Task: estimate the HSE06 on r2SCAN+rVV10 geometries result for an unsupported 4-cation-layer slab model of the rutile (P42/mnm) TiO2 (101) surface (nothing adsorbed on either face) (remark: this method missed its lab check; the k-mesh can miss a band edge).
Answer: ionisation energy (from the bulk band edge, mean of both faces) 7.59 eV

Q: What does PBE0-D3(BJ)//ωB97X-D3(BJ) give for gaseous VCp (name: (cyclopentadienyl)vanadium) (remark: not checked against measurements; a ground state's spin is unsure)?
A: The adiabatic electron affinity is 0.40 eV and the anion vertical detachment energy is 0.38 eV.

Q: What does one-shot HSE06 on r2SCAN+rVV10 orbitals and geometries give for an unsupported (-111) nanosheet comprising 5 cationic layers of m-Hf0.5Zr0.5O2 (P21/c) (Hf/Zr alternating plane by plane, after adsorption of 5 H2O per side per 44 Å² cell) (remark: not checked against measurements; some molecules are loosely bound and turn easily; sensitive to the arrangement of H)?
A: The change in ionisation energy from the bare film (from the bulk band edge, mean of both faces) is -1.32 eV.

Q: What does ωB97M-V/SMD//B3LYP-D4 give for the hydrolytic breaking of the Si-Si bond by aqueous acid (H3O⁺) in silicon modeled as the cluster SiH(SiH3)(OH)-SiH3 (3 added explicit waters, c(etchant) = 1 mol/L, along the associative path) (remark: this method missed its lab check; probably too high, as the hydronium must stay beside the bond)?
A: The electronic energy of the reactant complex relative to the separated reactants is -33.0 kJ/mol, the electronic energy of the first transition state relative to the separated reactants (Si-O forms and H transfer) is -4.7 kJ/mol, the electronic energy of the second transition state relative to the separated reactants (Si-Si breaks and 2 H transfers) is 85.2 kJ/mol and the electronic energy of the product complex relative to the separated reactants is -112.9 kJ/mol.

Task: estimate the LC-ωPBE-D3(BJ)/SMD//B3LYP-D4 with no outer waters result for the aqueous conversion of [Cu(SO4)(OH)(H2O)3]⁻ (square pyramidal, doublet, ligand bound by 1 sulfuryl O) to [Cu(SO4)(OH)(H2O)2]⁻ (square pyramidal, doublet, ligand bound by 2 sulfuryl O) (balanced by liquid water; ligand, in any protonation state: sulfate) (remark: not checked against measurements).
Answer: standard Gibbs energy change at 25 °C -4.0 kJ/mol

Q: What does r2SCAN ΔSCF on r2SCAN+rVV10 geometries give for a surface O atom (bonded to H and 2 Al; donating an H bond to O; 2.5 Å below the adsorbate-free surface's top heavy atom) beside intact adsorbed GaMe3 on amorphous Al2O3 bearing 7.2 OH groups per square nanometer (adsorbate coverage of 0.90 per nm²) (remark: its lab check passed, but had no case like this; one small patch, and a learned potential made the glass; the surface is metastable, as it has a lower form; a bond of the surface opens)?
A: The core-level O 1s binding energy (from the vacuum level of the adsorbate-free surface, calibrated to one measured line) is 537.93 eV, the core-level O 1s binding-energy shift (relative to the substrate's own line) is 1.90 eV, the initial-state part of the O 1s shift (relative to the substrate's own line) is 1.36 eV and the final-state (screening) part of the O 1s shift (relative to the substrate's own line) is 0.54 eV.

Q: What does GGA-PBEsol give for cubic Si in Fd-3m, #227 (shear plane (001), shear direction [110], remaining stresses zero)?
A: The true shear stress (at 1.4% shear strain) is 1.03 GPa, the true shear stress (at 3.5% shear strain) is 2.58 GPa, the true shear stress (at 7% shear strain) is 5.05 GPa, the true shear stress (at 10.5% shear strain) is 7.30 GPa, the true shear stress (at 14% shear strain) is 9.25 GPa and the true shear stress (at 17.5% shear strain) is 10.9 GPa.

Q: What does r2SCAN+rVV10 give for the reaction [C2H3O2]* + MoCl5 → Cl* + [C2H3O2]MoCl4* at a full inhibitor layer of acetic acid (bound by AcOH → C2H3O2* + ½ H2; 7.6 per nm²), less one molecule per cell, on clean Ru(0001) (cell footprint 1.57 nm²) (remark: not checked against measurements; from a constrained structure, not a true saddle; the top may be a constrained point on the way into the layer)?
A: The transition-state energy (relative to the separated reactants) is -1.35 eV.

Q: What does r2SCAN meta-GGA give for the (H(i)–F(i)) defect complex in baddeleyite-type HfO2 (charge 0, C1 symmetry, local vibrational mode: the 2nd highest of 2, a bend or wag of H across its bond to O)?
A: The harmonic wavenumber is 915 cm-1 and the harmonic wavenumber (¹⁸O in place of ¹⁶O at an O 0.97 Å from the defect's H) is 910 cm-1.

Task: estimate the rev-vdW-DF2 result for the reaction Ir(CH2CHCH2)* → Ir(CH2CCH2)* + H* on Si-terminated IrSi(011) (axes b < a < c) (remark: this method missed its lab check; the barrier may be too low, as DFT didn't follow the whole path).
Answer: activation barrier from the adsorbed reactant 1.30 eV

Task: estimate the r2SCAN-D4/SMD//B3LYP-D4 with 12 explicit outer waters result for the complexation reaction [Sb(OH)3] + HF → [SbF(OH)2(H2O)] in water (remark: not checked against measurements, and ωB97M-V/SMD's mean absolute error on binding constants is 1.8 log units).
Answer: log10 of the equilibrium constant at 25 °C 2.2

Q: What does ωB97X-D3(BJ) give for the product complex of the gas-phase protolysis Cu(dmap)2 + HCl → Cu(dmap)Cl + Hdmap (doublet; Hdmap: 1-dimethylamino-2-propanol, dmap: 1-dimethylamino-2-propoxide)?
A: The entropy at 298 K and 1 bar relative to the separated reactants is -143.5 J/(mol K), the total Hirshfeld charge on the first reactant's atoms is 0.28 e and the net spin population on the first reactant's atoms is 0.94.